Computed values

EuRu2P2 [I4/mmm], Os at the Ru position, site fraction 1/10 by MACE-MPA-0 (machine-learned potential) -> substitution energy 0.67 eV
Al$_7$Cu$_2$Hf$_3$ [C2/m], Pd substituting for Cu (Pd$_\text{Cu}$), 1 in 6 by r2SCAN -> substitution energy -1.55 eV
Cu3Au-type Ir$_3$Nb, Pb substituting for Ir (Pb$_\text{Ir}$), 1 in 24 by r2SCAN -> substitution energy 3.06 eV
InAu$_2$AgSb$_2$ [P$\bar{4}$m2], Pb substituting for Ag (Pb$_\text{Ag}$), 1 in 4 by r2SCAN -> substitution energy 0.03 eV
Pb$_6$STe$_5$ [P$\bar{1}$], Na substituting for Pb (Na$_\text{Pb}$) (next to 1 S and 5 Te), 1 in 12 by LDA (remark: doubtful: it includes the strain energy of another functional's geometry) -> substitution energy -0.51 eV
Pd4Ag5 [I4/mmm], Cd substituting for Ag (next to 6 Ag and 6 Pd), 1 in 15 by HSE06 (remark: doubtful) -> substitution energy -0.97 eV
In$_4$Co$_2$Sc$_3$ [P$\bar{6}$], Rh substituting for Co (Rh$_\text{Co}$) (6-fold site), 1 in 6 by MACE-MPA-0 (machine-learned potential) -> substitution energy -1.17 eV
Ca2PtO4 [Pbam], S substituting for O (next to 2 Pt), 1 in 16 by LDA (remark: doubtful: it includes the strain energy of another functional's geometry) -> substitution energy 2.08 eV
RbCsTe$_3$ [Cc], Sb substituting for Te (Sb$_\text{Te}$) (5-fold site), 1 in 18 by HSE06 (remark: doubtful: it includes the strain energy of another functional's geometry) -> substitution energy 0.45 eV
VScO$_4$ [Cmcm], Ta substituting for vanadium (Ta$_\text{V}$), 1 in 6 by HSE06 -> substitution energy -0.84 eV
Pt$_3$Nb$_2$ [C2/m], Ag substituting for Pt (Ag$_\text{Pt}$) (next to 8 Nb and 4 Pt), 1 in 21 by r2SCAN -> substitution energy 1.89 eV
ZrI$_2$Cl [Amm2], S substituting for I (S$_\text{I}$) (site 2 of 3), 1 in 16 by r2SCAN+SOC (remark: doubtful: it includes the strain energy of another functional's geometry) -> substitution energy -0.60 eV
cubic NaO$_3$Cl, Li substituting for Na (Li$_\text{Na}$), 1 in 8 by AM05 (remark: doubtful: it includes the strain energy of another functional's geometry) -> substitution energy 0.10 eV
Sc$_4$PAsSb$_2$ [P2/m], Se substituting for As (Se$_\text{As}$), 1 in 4 by LDA (remark: doubtful: it includes the strain energy of another functional's geometry) -> substitution energy -0.91 eV
CuSr$_2$O$_3$ [Immm], Pt substituting for Cu (Pt$_\text{Cu}$), 1 in 5 by PBEsol -> substitution energy 0.11 eV
Pb$_7$S$_4$Se$_3$ [P1], I substituting for Se (I$_\text{Se}$) (site 2 of 3), 1 in 6 by HSE06 (remark: doubtful: it includes the strain energy of another functional's geometry) -> substitution energy 1.30 eV